Calculated properties

Compound	Space group	Case	Functional	Remark	Result
amorphous 1:4:1 indium-gallium-zinc oxide	-	In atom (bonded to 6 O; 3.84 Å from the defect) at an O vacancy with one H 2.5 Å away (charge +1; as H on metal; the missing O was bonded to 3 Ga; the metals nearest to the vacant site are Ga at 1.8 Å, Ga at 2.2 Å, Ga at 2.3 Å, Zn at 2.8 Å and Ga at 3.1 Å)	LAK on r2SCAN geometries	such values missed their lab check, which had only other elements; a learned potential made the glass	C_Q (e²qQ/h) of ¹¹⁵In -125 MHz
InP	-	substitutional S impurity at the P site complexed with a substitutional Be impurity at the In site, charge 0, atom: Be with 3 P at 2.22 Å and 1 S at 2.36 Å, part of the defect	PBEsol ΔSCF on r2SCAN geometries	such values missed their lab check, which had only other elements; one k-point can split like atoms by about 0.3 eV	Be 1s XPS chemical shift vs. Be on the In site (q = -1) 0.71 eV
intermediate of the gas-phase ligand exchange Rh(acac)(cod) + SiH2Cl2 → RhH(cod) + SiHCl2OC(CH3)(CHC(CH3)(O))	-	singlet, whose only reacting bonds are the old Rh-O and the new Rh-H, off the path; acac: acetylacetonate, cod: 1,5-cyclooctadiene	ωB97X-D3(BJ)	-	r(Rh–O) of the scissile bond 2.04 Å; bond order (Mayer) of the Rh–O bond broken on going from reactants to products 0.78; r(Si–H) of the scissile bond 2.45 Å; bond order (Mayer) of the Si–H bond broken on going from reactants to products 0.09; d(Rh–H) for the bond formed by the reaction 1.54 Å; Rh-H MBO (bond formed on reaction) 0.81
(0001) surface of β-Si3N4 terminated by OH (6.0 nm⁻²) and NH (6.0 nm⁻²)	-	etch step (*N)Si(OH)3 + H2O(g) → *NH + Si(OH)4(g) (H2O breaking the last Si-N back bond; once the site has reacted with 2 H2O), lateral cell size: 1.50 nm²	transition-state theory on RPBE//r2SCAN+rVV10	r2SCAN+rVV10 missed its lab check on barriers; the reference surface relaxed to a lower form; the surface is metastable, as it has a lower form	log10 of the forward rate per vacant site (s⁻¹) from the gas at a reactant partial pressure of 1 Torr and 25 °C -27.2; log10 of the forward rate per vacant site (s⁻¹) from the gas at a reactant partial pressure of 1 Torr and 250 °C -14.9; log10 of the forward rate per vacant site (s⁻¹) from the gas at a reactant partial pressure of 1 Torr and 600 °C -8.2; log10 of the rate constant in s⁻¹ for passage from the adsorbed state through the TS at 25 °C -18.4
second transition state in the aqueous cleavage of the Si-O bond of Si(OH)2-O in the ring Si(OH)2O(SiH2O) (a cluster model of strained SiO2) by water (helped by NH3)	-	3 further explicit waters, etchant at 1 mol/L, associative path; at this point: Si-O breaks	B3LYP-D4/C-PCM	-	internuclear distance of the scissile Si–O bond to the leaving group 2.072 Å; imaginary frequency magnitude 112 cm^-1
Ni/W(211) (single adatom)	-	-	RPBE	the same calculation in r2SCAN+rVV10 missed its lab check on metal adatoms	adatom binding energy relative to the free atom (negative = bound) -4.558 eV
the gas-phase protolysis Ru(NH2)2F3 + NH3 → Ru(NH2)3F2 + HF	-	-	transition-state theory with Eckart tunneling on ωB97M-V//ωB97X-D3(BJ)	this method missed its lab check on rates	log10 of the per-collision reaction probability at 100 °C in the high-pressure limit -5.6; log10 of the per-collision reaction probability at 200 °C in the high-pressure limit -5.3; log10 of the per-collision reaction probability at 300 °C in the high-pressure limit -5.2; log10 of the per-collision reaction probability at 400 °C in the high-pressure limit -5.0
Si2N2O	-	recoiling O atom, sinoite structure, axes c < b < a, bonded to 2 Si, 200-atom cell at 0 K, kicked about 3° off the line of one of its bonds, towards that neighbour, 3° from pointing at a bonded neighbour, 84° from the c axis, on a line that passes 0.1 Å from the Si atom 1.6 Å ahead, one trajectory after a recoil of 51.4 eV	r2SCAN molecular dynamics	the pseudopotentials are a few % off in the closest collision	displacement of the primary knock-on atom from its lattice site at 27.65 fs 1.10 Å; displacement of the primary knock-on atom from its lattice site at 42.01 fs 1.89 Å; displacement of the primary knock-on atom from its lattice site at 63.47 fs 2.83 Å; displacement of the primary knock-on atom from its lattice site at 92.6 fs 3.46 Å; displacement of the primary knock-on atom from its lattice site at 140.19 fs 4.22 Å; displacement of the primary knock-on atom from its lattice site at 210.32 fs 4.13 Å
a shorted capacitor of polar (Pca21) Hf0.5Zr0.5O2 (001) between Ti-ended TiN(111) electrodes	-	8 cation planes thick, ordered alloy, rock-salt TiN strained to fit the film, single domain, polarization counted from cubic fluorite, with Al in place of all the outermost cations and 1/2 O removed for each outermost cation at its top interface, polarized away from the top interface	HSE06 band edges on the r2SCAN+rVV10 line-up	this method missed its lab check; the film became distorted at an interface	electron barrier Φe at the interface with negative bound polarization charge 1.94 eV; electron SBH at the interface on the head side of the polarization vector 0.80 eV; hole injection barrier at the electrode from which the polarization points away 3.80 eV; hole barrier Φh at the interface with positive bound polarization charge 4.95 eV
bare RuAl(110)	-	ordered monolayer of the thiol C12H26S (R-SH → RS* + ½ H2, R = dodecyl), 5.32 molecules per nm², 2 per cell	rev-vdW-DF2	this kind of calculation missed its lab check; r2SCAN+rVV10's magnetism here may be an artefact	monolayer thickness d between the uppermost atoms of the uncoated substrate and of the molecules, neglecting H 15.8 Å
amorphous organosilicate dielectric (SiCOH) containing one -CH3 group per silicon atom (simulated as Si22C22O33H66)	-	reaction Si-O + H2S → Si-SH + H-O of one molecule with one Si-O bond, representative 1.62 Å Si–O bond in the empty glass, attacked Si with 3 O + 1 C, leaving O with 2 Si at 148° to the bond	r2SCAN+rVV10	the glass is a bond-switching model	Bader atomic charge Q of the attacked silicon centre 3.16 e; q_Bader(leaving O) -1.64 e
elementary step Si3H8* → SiH3SiHSiH3* + H* on NiSi2(111) (Si termination) with CO pre-adsorbed at 7.8 per nm²	-	periodic surface cell of 1.15 square nanometres	r2SCAN+rVV10//rev-vdW-DF2	the same calculation in rev-vdW-DF2 missed its lab check on clean surfaces' barriers; the surface itself rearranges; the layer rearranges into a lower form than its reference; an adsorbed state may be short-lived; the layer has a lower arrangement that the search missed; counts from the reactant's rearranged layer; the top may be too high, as its layer is in a higher form than the reactant's; the layer is metastable	activation energy from the adsorbed reactant 0.89 eV
IrAl	Pm-3m	Hf migration by the vacancy mechanism, starting from Hf on Ir's site and a vacancy of Ir, whose lowest pair has Hf moved to Al's site	r2SCAN	-	Bader charge on Hf at the saddle point 1.50 e; local magnetic moment on Hf in the transition state 0 μ_B; saddle-point relaxation volume 13.4 Å3; shortest Hf-Ir interatomic distance at the saddle point 2.67 Å; shortest Hf-Al interatomic distance at the saddle point 2.71 Å
C	Fd-3m	Al on C's site next to Sn on C's site, charge 0, spin 1/2, about Cs symmetry	r2SCAN on HSE06 geometries	-	total net spin on aluminum atoms 0.02 electrons; total net spin on carbon atoms 0.96 electrons; total net spin on tin atoms 0.02 electrons
InGaZnO4	P2/m	interstitial O next to interstitial O, with its cations ordered, net spin 1 μB at charge +1 and 0 μB at charge 0	r2SCAN	one charge is never the lowest (negative U); the pair isn't bound at some charges; one vibration describes it poorly; one charge would lose its carrier to a band; from an extrapolated curve; such barriers missed their lab check, and real ones can be far lower	Marcus barrier for electron capture in charge state +1 0.21 eV; classical h⁺ capture barrier (CCD curve crossing, q_initial = 0) 0.25 eV; non-radiative hole-capture barrier by Marcus theory, starting from charge state 0 0.25 eV
the reaction AlH(CH3)2* → Al(CH3)2* + H* on Al/Ni-terminated NiAl(110) precovered with 3.7 (Cp) per nm²	-	1.64 nm² cell	optB88-vdW//rev-vdW-DF2	the same calculation in rev-vdW-DF2 missed its lab check on clean surfaces' barriers; the layer rearranges into a higher form than its reference, and a lower one may exist; any barrier to entering the layer is left out	Ea,app (from the gas-phase reactant) -1.02 eV
GaN	-	substitutional Ge impurity at the Ga site complexed with a substitutional Ca impurity at the Ga site, charge +1, spin 1/2, about C1 symmetry, nucleus: Ga with 4 N at 1.92 to 1.96 Å, 1.96 Å from the atom with the most spin, the lower in isotropic coupling's size of 2 such	HSE06	the isotropic part lacks core polarization	⁶⁹Ga isotropic hyperfine coupling -97.6 MHz; ⁶⁹Ga anisotropic hyperfine parameter b (A∥ = a + 2b) 1.35 MHz
silanol-terminated SiO2 (α-cristobalite, (101) face) with 4.9 single ≡Si–OH sites per nm²	-	O atom (in C2H3Cl2HfO2; bonded to C and Hf; one of 2 alike) of the adsorbed product of the step O-HfCl3* + AcOH → O-HfCl2(OAc)* + HCl (earlier: HfCl4 binds at O-H and loses Cl as HCl), coverage = 0.61/nm2	r2SCAN ΔSCF on r2SCAN+rVV10 geometries	not checked against measurements; the product may have lower forms	O 1s binding energy shift relative to O bonded to C in gas-phase AcOH 0.01 eV; initial-state component of the O 1s binding energy shift with respect to O bound to C in gaseous AcOH 1.30 eV; final-state contribution to the O 1s core-level shift relative to O bonded to C in gas-phase AcOH -1.29 eV
amorphous Ga-Zn oxide (Ga:Zn = 1:5)	-	O atom (bonded to 4 Zn; 2.70 Å from the defect) at interstitial H (charge +1; as a hydroxyl; nearest metals Zn at 2.3 Å, Zn at 2.5 Å, Zn at 2.5 Å, Zn at 2.6 Å and Zn at 2.7 Å)	r2SCAN	not checked against measurements; a learned potential made the glass; without the cell's charged background, about 0.2 eV higher per unit of positive charge; with the core hole its sign may differ	initial-state O 1s core-level binding energy shift relative to the O average in the defect-free film 0.25 eV; O 1s binding energy shift without final-state effects, relative to the same atom in the absence of the defect 0.16 eV
a 6-atom Pd cluster on Pt(111)	-	lowest form found, unreacted with the surface	RPBE	the same calculation in r2SCAN+rVV10 missed its lab check; this method wrongly makes the bulk metal magnetic	energy per metal atom referenced to the bulk phase of the metal 0.25 eV
amorphous InGaO_x (In/Ga = 2/1)	-	O atom (bonded to 2 In and 1 Ga; 3.05 Å from the defect) at interstitial H (charge -1; as H on metal; nearest metals In at 1.9 Å, In at 1.9 Å, Ga at 2.3 Å, In at 3.2 Å and Ga at 3.3 Å)	r2SCAN	not checked against measurements; a learned potential made the glass; usually not the lowest form at this charge; without the cell's charged background, about 0.2 eV higher per unit of positive charge; with the core hole its sign may differ	initial-state O 1s core-level binding energy shift relative to the O average in the defect-free film -0.22 eV; O 1s binding energy shift without final-state effects, relative to the same atom in the absence of the defect -0.14 eV
HfO2	Pca21	Si on Hf's site next to a vacancy of O, charge -3, spin 1/2, on the O site with 3 Hf at a mean 2.10 Å, about C1 symmetry, nucleus: Hf with 6 O at 2.03 to 2.23 Å, 3.14 Å from the atom with the most spin	HSE06	the electron may be partly the host's own	Voronoi spin population of the atom 0.236 electrons; s-projected spin magnetization within the atom's PAW sphere 0.006 electrons; Np↑ − Np↓ in the atom's PAW sphere 0.006 electrons; integrated d spin density inside the atomic PAW sphere 0.145 electrons
(0001)-oriented α-Al2O3 with a hydroxylated surface (15.3 bridging OH sites/nm²)	-	band of the antisymmetric C-H stretch of CH3 bonded to Al (10 modes per cell) at the reacting site after the step O-SiMe3* + Al2Me6 → O-Al2Me5* + SiMe4 (earlier: SiMe3(NMe2) binds at O-H and loses NMe2 as HNMe2), slab model with a cell area of 1.4 nm²	rev-vdW-DF2	such values missed their lab check in r2SCAN+rVV10; the product may have lower forms	harmonic freq. (intensity-weighted avg.) 2978 cm^-1
single Cs atom on free-standing 1H-MoS2 monolayer with a double O_S substitution at one S column	-	-	rev-vdW-DF2 on r2SCAN+rVV10 geometries	not checked against measurements	out-of-plane migration barrier through the layer from the landing site 12.22 eV